Within HSE06 hybrid DFT, C10H11BrN3O3Re (P-1, #2) is found to have a calculated E_g of 4.41 eV. Within r2SCAN meta-GGA, YNi2Zn (P63/mmc) is found to have a minimum nickel–zinc bond distance d_min of 2.43 Å and a minimum yttrium–nickel bond distance d_min of 2.73 Å. Within r2SCAN shifted to the HSE06 gap, Li4NCl (R-3m, #166) is found to have a photon energy at which the direct absorption coefficient reaches 1 μm⁻¹ of 3.08 eV, a calculated absorption threshold measured from the band-gap energy of 0.25 eV, a photon energy at which the direct absorption coefficient reaches 10 μm⁻¹ of 3.83 eV, a direct contribution to the absorption coefficient at 589 nm of 0.00 per μm and a limiting efficiency of a 0.5-micrometre-thick solar cell based on the direct absorption spectrum of 3.2 %. Au5Eu (P6/mmm, #191) was studied in r2SCAN meta-GGA, where its density of states at the Fermi level equals 0.41 per eV per atom.